Calculations on the neutral V(Cu) defect in AlCuTi (No. 107) (supercell of 27 atoms) with HISS yield a near-Fermi-level density of states (DOS, window half-width ≈ 0.4 eV) of 0.471 states/eV per atom.

Calculations on the neutral V(Os) defect in HfOsP (No. 157) (supercell of 27 atoms) with HSE06 hybrid DFT yield a near-Fermi-level density of states (DOS, window half-width ≈ 0.4 eV) of 0.277 states/eV per atom.

Calculations on the neutral H(i) defect in Mo5W3 (No. 99) (supercell of 32 atoms) with HSE06 hybrid DFT yield a near-Fermi-level density of states (DOS, window half-width ≈ 0.4 eV) of 0.430 states/eV per atom.

With DFT-LDA, we obtain for CuIn4Pt2 (No. 166) a near-Fermi-level density of states (DOS, window half-width ≈ 0.4 eV) of 0.442 states/eV per atom.

With AM05, we obtain for Cu substituting for Ag in Ba4Rh2Ag (I-42d) (1 in 4) a near-Fermi-level density of states (DOS, window half-width ≈ 0.4 eV) of 0.476 states/eV per atom.

Calculations on IrRhSn (Pnma) with HSE06 hybrid DFT yield a near-Fermi-level density of states (DOS, window half-width ≈ 0.4 eV) of 0.416 states/eV per atom and a ΔH_mix relative to Rh2Sn (Pnma) and Ir2Sn (Pnma) of 2.495 meV atom⁻¹.

With HSE06 hybrid DFT, we obtain for CNb2 (No. 62) a near-Fermi-level density of states (DOS, window half-width ≈ 0.4 eV) of 0.228 states/eV per atom.

Calculations on the Sr(Ba) defect in BaNb4O6 (No. 123) (substituted fraction x = 1/4) with DFT (PBEsol) yield a near-Fermi-level density of states (DOS, window half-width ≈ 0.4 eV) of 0.270 states/eV per atom.